First-principles data

compound; symmetry; theory; formation energy from the elements [eV/atom]; experimental value
tetragonal Tl4MnCl6; P4/mnc; r2SCAN+U+rVV10; -1.30; -
orthorhombic Ca3Pt5Al6; Pmmn; r²SCAN; -1.04; -
CsTl2RhF6; P21/c; r²SCAN; -2.15; -
hexagonal NdAuIn; P-62m; r²SCAN; -0.85; -
tetragonal WPt6Ag; P4/mmm; r²SCAN; -0.20; -
orthorhombic SrIrPdAl5; Imm2; r²SCAN; -0.70; -
tetragonal ScTi3Sb2; I4mm; r²SCAN; -0.67; -
rhombohedral TlPbBr3; R3c; r2SCAN+rVV10; -0.97; -
monoclinic C6H14N2; P21/c; r2SCAN+rVV10; -0.13; -
HgS; Fddd; r2SCAN+rVV10; -0.04; HgS (α (cinnabar), P3121): formation enthalpy = -58.2 kJ/mol (298 K)
orthorhombic Ti4CP2; Pbam; r²SCAN; -1.15; -
monoclinic CeCo2Br8; C2/c; r2SCAN+U+rVV10; -1.06; -
filled skutterudite LaOs4As12; -; r²SCAN; -0.44; -
ScCo3Ga2; P6/mmm; r²SCAN; -0.29; -
tetragonal Sc2IrAl; P4/mmm; r²SCAN; -0.80; -
orthorhombic Cu8ZnAl4; Pmm2; r²SCAN; -0.12; -